DFT results

| compound | system | functional | remark | result |
|---|---|---|---|---|
| a-InGaO (In:Ga = 1:5) | O atom (of those within 4 Å) whose 1s level changes most at an O vacancy (charge +2) | LAK on r²SCAN geometries | such values missed their lab check; a learned potential made the glass; some sites aren't minima in HSE06; most sites include a lasting rearrangement of the glass | site-averaged magnitude of C_Q for ¹⁷O coordinated to 2 In and 2 Ga (4 sites) 3.71 MHz; site-averaged magnitude of C_Q for ¹⁷O coordinated to 1 In and 2 Ga (6 sites) 5.61 MHz |
| amorphous InGaZnO4 of low density (5.24 g/cm³) | O atom (of those within 4 Å) whose 1s level changes most at an O vacancy holding one H (charge -1; with two electrons trapped on metals) | r²SCAN | such values missed their lab check; a learned potential made the glass; some sites may ionize in a larger cell; some sites include a lasting rearrangement of the glass; most sites are probably less stable than at charge +1 | site-averaged magnitude of C_Q for ¹⁷O coordinated to 2 In and 1 Ga (4 sites) 5.10 MHz; site-averaged magnitude of C_Q for ¹⁷O coordinated to 2 In and 2 Zn (4 sites) 2.51 MHz; ¹⁷O quadrupole coupling constant magnitude C_Q averaged over the 5 sites where the ¹⁷O bonds to 1 In, 1 Ga and 1 Zn 4.81 MHz |